Calculated properties

[BEEF-vdW] TaZr2Se4Te2 (space group P3m1, no. 156): D(E) averaged from about 0.2 eV below to about 0.2 eV above EF = 0.417 states/eV per atom
[WC] antiperovskite Sc3InN (space group Pm-3m), -2% uniaxial strain along [111]: D(E) averaged from about 0.2 eV below to about 0.2 eV above EF = 0.470 states/eV per atom
[LDA] B1 VC, [110]–[001] shear strain: +3.38%: D(E) averaged from about 0.2 eV below to about 0.2 eV above EF = 0.548 states/eV per atom, mean Fermi speed = 4.752 10⁵ m/s
[vdW-DF3-opt1] WRu2Zn (space group Fm-3m), at 2.5 GPa: D(E) averaged from about 0.2 eV below to about 0.2 eV above EF = 0.157 states/eV per atom, mean Fermi speed = 5.173 10⁵ m/s
[HSEsol] SnTi3 (space group Pm-3m, no. 221), uniaxially strained by -0.5% along [111]: D(E) averaged from about 0.2 eV below to about 0.2 eV above EF = 0.819 states/eV per atom, E_strain = 0.349 meV per atom, uniaxial stress σ (positive in tension) = -1.325 GPa
[LDA (VWN)] CoMo3 (space group Pm-3n, no. 223), at the lattice parameters of Mo3Al: D(E) averaged from about 0.2 eV below to about 0.2 eV above EF = 1.298 states/eV per atom, spin polarisation near the Fermi level = -24.71 %, highest spin moment of any atom = 0.932 Bohr magnetons
[r2SCAN] Co2N (space group Pnnm, no. 58), +1.6% biaxial strain parallel to (001): D(E) averaged from about 0.2 eV below to about 0.2 eV above EF = 0.803 states/eV per atom, E_strain = 5.753 meV per atom, direction-averaged in-plane stress σip (positive for tension) = 6.360 GPa
[HSE06] SnLaMg (space group P4/nmm, no. 129): D(E) averaged from about 0.2 eV below to about 0.2 eV above EF = 0.664 states/eV per atom
[r2SCAN+rVV10] Al4N2PAs (space group P-42m, no. 111): D(E) averaged from about 0.2 eV below to about 0.2 eV above EF = 0.118 states/eV per atom
[LDA] SnNiNb (space group F-43m, no. 216), P = 4.5 GPa: D(E) averaged from about 0.2 eV below to about 0.2 eV above EF = 1.180 states/eV per atom, mean Fermi speed = 2.384 10⁵ m/s
[r2SCAN+SOC] AlMoTi2 (space group P4/mmm, no. 123): D(E) averaged from about 0.2 eV below to about 0.2 eV above EF = 0.620 states/eV per atom, mean Fermi speed = 3.771 10⁵ m/s
[PBEsol] AlInMg6 (space group Amm2, no. 38) (remark: doubtful): D(E) averaged from about 0.2 eV below to about 0.2 eV above EF = 0.471 states/eV per atom
[PBEsol] AlGaCo2 (space group P4/mmm, no. 123): D(E) averaged from about 0.2 eV below to about 0.2 eV above EF = 0.591 states/eV per atom, mean Fermi speed = 2.432 10⁵ m/s, directionally averaged bare plasma frequency = 4.056 eV, unscreened plasma energy in the basal plane = 4.237 eV, c-axis Drude plasma frequency = 3.665 eV, orientationally averaged ρλ figure of merit = 15.40 10⁻¹⁶ Ω m²
[PBEsol] TiAuZnSn (space group Pmmm): D(E) averaged from about 0.2 eV below to about 0.2 eV above EF = 0.459 states/eV per atom, mean Fermi speed = 4.646 10⁵ m/s, GH = 52.19 GPa, polycrystalline Young's modulus (Hill) = 137.3 GPa, isotropic Poisson ratio (VRH) = 0.315, polycrystalline longitudinal sound velocity = 4.304 km/s
[PBEsol] TiTaRuAl3 (space group Amm2): D(E) averaged from about 0.2 eV below to about 0.2 eV above EF = 0.649 states/eV per atom, GH = 67.37 GPa, polycrystalline Young's modulus (Hill) = 177.5 GPa, directionally averaged bare plasma frequency = 4.348 eV, orientationally averaged ρλ figure of merit = 11.48 10⁻¹⁶ Ω m², isotropic Poisson ratio (VRH) = 0.317
[LDA] η-Ti3N2, P = 15 GPa: D(E) averaged from about 0.2 eV below to about 0.2 eV above EF = 0.487 states/eV per atom
[r2SCAN+rVV10] CuNiRhTa (space group I-4m2, no. 119): D(E) averaged from about 0.2 eV below to about 0.2 eV above EF = 0.433 states/eV per atom, mean Fermi speed = 4.914 10⁵ m/s
[PBEsol] Pd2LaSi (space group R-3m, no. 166), at the lattice parameters of LaPd2Ga: D(E) averaged from about 0.2 eV below to about 0.2 eV above EF = 0.597 states/eV per atom, mean Fermi speed = 5.065 10⁵ m/s
[LDA] ZnRuBaGe2 (space group I-4m2, no. 119): D(E) averaged from about 0.2 eV below to about 0.2 eV above EF = 0.586 states/eV per atom
[PBEsol] Sc2AuGa3 (space group P3m1): D(E) averaged from about 0.2 eV below to about 0.2 eV above EF = 0.281 states/eV per atom, GH = 57.08 GPa, polycrystalline Young's modulus (Hill) = 143.3 GPa, elastic stiffness coefficient c11 = 189.1 GPa, elastic stiffness coefficient c12 = 92.09 GPa, elastic stiffness coefficient c13 = 51.51 GPa
[LDA] In2Zr3Lu (space group P-3m1, no. 164): D(E) averaged from about 0.2 eV below to about 0.2 eV above EF = 0.982 states/eV per atom
[LDA] AlNiPtTi (space group F-43m, no. 216): D(E) averaged from about 0.2 eV below to about 0.2 eV above EF = 0.861 states/eV per atom, mean Fermi speed = 2.905 10⁵ m/s
[WC] LaCaBa2Sb2 (space group P-4m2, no. 115), at the lattice parameters of Ba2CaScSb2 (remark: doubtful: the average over energy may be far from the value at the Fermi level itself, and can even change the other way): D(E) averaged from about 0.2 eV below to about 0.2 eV above EF = 1.585 states/eV per atom
[HSE06] MoW2Ta2 (space group I4mm, no. 107), ε = +3% along [100], all other strain components zero: D(E) averaged from about 0.2 eV below to about 0.2 eV above EF = 0.465 states/eV per atom, E_strain = 19.64 meV per atom, uniaxial stress σ (positive in tension) = 11.96 GPa
[SCAN+rVV10] AlB2-type ZrB2 (space group P6/mmm), -2.4% uniaxial strain along [1-100]: D(E) averaged from about 0.2 eV below to about 0.2 eV above EF = 0.092 states/eV per atom, E_strain = 10.58 meV per atom, uniaxial stress σ (positive in tension) = -14.11 GPa
[mBEEF] PtZr2Si2 (space group Immm, no. 71): D(E) averaged from about 0.2 eV below to about 0.2 eV above EF = 0.525 states/eV per atom
[r2SCAN-L] Ag2Rh3Sb (space group P-3m1, no. 164): D(E) averaged from about 0.2 eV below to about 0.2 eV above EF = 0.864 states/eV per atom
[PBEsol] InMg3 (space group P6_3/mmc, no. 194): D(E) averaged from about 0.2 eV below to about 0.2 eV above EF = 0.422 states/eV per atom
[HSE06] Au3SbSe4 (space group I-42m, no. 121): D(E) averaged from about 0.2 eV below to about 0.2 eV above EF = 0.056 states/eV per atom
[MGGAC] RhTiHf2 (space group P4/mmm, no. 123): D(E) averaged from about 0.2 eV below to about 0.2 eV above EF = 1.117 states/eV per atom, mean Fermi speed = 2.770 10⁵ m/s
[HSE06] BiAgKCl6 (space group C2, no. 5) (remark: doubtful: the average over energy may be far from the value at the Fermi level itself, and can even change the other way): D(E) averaged from about 0.2 eV below to about 0.2 eV above EF = 0.589 states/eV per atom
[r2SCAN+SOC] Sn2HfSe5Te (space group Cm, no. 8): D(E) averaged from about 0.2 eV below to about 0.2 eV above EF = 0.224 states/eV per atom